Computed values

| formula | space group | theory | remark | excess enthalpy over a mechanical mixture of Cmmm Mg2NiO4 and Cmmm Mg2NiS4 [meV/atom] |
|---|---|---|---|---|
| Mg2NiOS3 | Amm2, #38 | PBEsol+U | doubtful: it includes the strain energy of another functional's geometry | 95.64 |
| Mg2NiSO3 | Amm2 | LDA | doubtful: the cell and its end members may not have kept one structure | -46.91 |